Simulation summary

wet-etch step in which aqueous OH⁻ breaks the SiF2-Si bond on a Si(100)-like edge of the H-capped Si10 cage, 3 additional explicit water molecules, 1 M etchant, associative mechanism by r2SCAN-D4/SMD//B3LYP-D4 (remark: this method missed its lab check; the change with temperature is unreliable; rough, as its top isn't a saddle) -> decadic logarithm of the Eyring–Polanyi rate per bond in s⁻¹ at 80 °C with etchant at 1 mol dm⁻³ 5.5
In-Ga-Zn oxide (amorphous, 1:4:1 metal atomic ratio), In atom (neighbours O at 2.08, 2.10, 2.13, 2.15 and 2.26 Å; nearest metal Ga at 3.10 Å; 6.3 Å from the defect) at an O vacancy holding one H (charge 0; as H on metal; the missing O was bonded to 3 Ga; nearest metals Ga at 1.8 Å, Ga at 2.0 Å, Ga at 2.3 Å, In at 2.9 Å and Zn at 3.1 Å) by HSE06 on r2SCAN geometries (remark: not checked against measurements; a learned potential made the glass; the structure isn't a minimum in HSE06; this method's Ga and In couplings were 30 to 70% too small in two measured radicals; the isotropic part lacks core polarization; this form is never the stable one in HSE06) -> a_iso(¹¹⁵In) 46.6 MHz, smallest-magnitude eigenvalue of the In-115 hyperfine matrix 45.1 MHz, A_mid(¹¹⁵In) (hyperfine principal value of intermediate magnitude) 45.3 MHz, ¹¹⁵In HFCC (largest-magnitude principal component) 49.4 MHz
I41/amd TiO2 (anatase) as a freestanding (112) slab 6 cation layers thick, double-sided H2O adsorption, 4 per side per 29 Å² cell by r2SCAN+rVV10 (remark: not checked against measurements; some molecules are loosely bound and turn easily; sensitive to the arrangement of H) -> vacuum-level difference ΔE_vac between the two sides (absolute value) 0.00 eV, ionisation energy minus that of the adsorbate-free film (taken from the bulk valence band edge, mean of both sides) -0.90 eV
wurtzite GaN (space group P63mc), interstitial F next to interstitial H, charge 0, atom: Ga with 3 N at 1.91 to 1.93 Å and 1 F at 1.94 Å, 1.9 Å from the defect by r2SCAN ΔSCF (remark: such values missed their lab check, which had only other elements) -> change in gallium 2p binding energy from its perfect-crystal value 0.64 eV, initial-state component of the gallium 2p XPS chemical shift, referenced to the defect-free host 0.60 eV, ΔEB(Ga 2p) due to final-state effects (vs. the pristine host) 0.04 eV